Computed values

SiO2 (amorphous, 4.1 surface OH per nm²), C atom (in a molecule with no bond to the surface; bonded to 3 H and C) of intact adsorbed HexSH, θ = 0.69 nm⁻²
functional: r²SCAN ΔSCF on r²SCAN+rVV10 geometries
remark: its lab check passed, but had no case like this; one small patch, and a learned potential made the glass; the surface is metastable, as it has a lower form
binding energy Eb of the carbon 1s level with respect to the vacuum level of the surface without adsorbates (calibrated to one measured line): 289.57 eV